With r²SCAN on HSE06 geometries, we obtain for a pair made of a nitrogen vacancy defect and a carbon-on-nitrogen substitution in BN (boron nitride) in F-43m, No. 216 (charge -1, spin 1/2, about Cs symmetry, nucleus: B with 2 N at 1.53 to 1.54 Å and 1 C at 1.56 Å, 2.53 Å from the atom with the most spin) (remark: in a test radical the isotropic part was over 25% off the all-electron value) an isotropic ¹¹B hyperfine coupling a of 83.8 MHz and an axial ¹¹B hyperfine coupling b (A∥ = a + 2b) of 8.06 MHz.